Simulation summary

| Compound | Symmetry | Theory | Result |
|---|---|---|---|
| SrCa2Ir | Cmcm | r2SCAN | stiffness matrix element C44 16.5 GPa; stiffness matrix element C55 28.2 GPa; stiffness matrix element C66 23.2 GPa |
| Pd5As | C2/m | r2SCAN | stiffness matrix element C46 11.9 GPa |
| AgNiSc2 | Fm-3m | r2SCAN | stiffness matrix element C11 143 GPa; stiffness matrix element C12 81.4 GPa; stiffness matrix element C44 34.8 GPa |
| YZrPt6 | P4/mmm | r2SCAN | stiffness matrix element C11 298 GPa; stiffness matrix element C12 168 GPa; stiffness matrix element C13 166 GPa; stiffness matrix element C33 295 GPa; stiffness matrix element C44 110 GPa; stiffness matrix element C66 114 GPa |
| SnPdTb | Pnma | r2SCAN | stiffness matrix element C11 148 GPa; stiffness matrix element C12 53.5 GPa; stiffness matrix element C13 62.3 GPa; stiffness matrix element C22 165 GPa; stiffness matrix element C23 106 GPa; stiffness matrix element C33 164 GPa |
| CaLa9Sn2 | P4/mmm | r2SCAN | stiffness matrix element C11 47.3 GPa; stiffness matrix element C12 24.9 GPa; stiffness matrix element C13 22.1 GPa; stiffness matrix element C33 49.6 GPa; stiffness matrix element C44 20.4 GPa; stiffness matrix element C66 27.5 GPa |
| Cu6GeWS8 | P6_3mc | r2SCAN | stiffness matrix element C11 104 GPa; stiffness matrix element C12 48.5 GPa; stiffness matrix element C13 42.5 GPa; stiffness matrix element C33 121 GPa; stiffness matrix element C44 25.5 GPa |
| GaCaB3O7 | Cmme | r2SCAN | stiffness matrix element C44 106 GPa; stiffness matrix element C55 90.3 GPa; stiffness matrix element C66 96.0 GPa |
| Ag2SrGeS4 | I222 | r2SCAN | stiffness matrix element C44 19.1 GPa; stiffness matrix element C55 19.9 GPa; stiffness matrix element C66 19.2 GPa |
| CuBa3Te2O9 | P-3m1 | r2SCAN | stiffness matrix element C11 197 GPa; stiffness matrix element C12 87.8 GPa; stiffness matrix element C13 71.0 GPa; stiffness matrix element C33 221 GPa; stiffness matrix element C44 35.7 GPa; stiffness matrix element C14 23.6 GPa |
| PtLa8Se4S3 | R-3m | r²SCAN+rVV10 | stiffness matrix element C11 125 GPa; stiffness matrix element C12 44.5 GPa; stiffness matrix element C13 59.5 GPa; stiffness matrix element C33 112 GPa; stiffness matrix element C44 54.8 GPa; stiffness matrix element C14 -20.7 GPa |
| NiF3 | R-3 | r²SCAN+U | stiffness matrix element C11 101 GPa; stiffness matrix element C12 5.0 GPa; stiffness matrix element C13 49.7 GPa; stiffness matrix element C33 141 GPa; stiffness matrix element C44 68.1 GPa; stiffness matrix element C14 -27.0 GPa |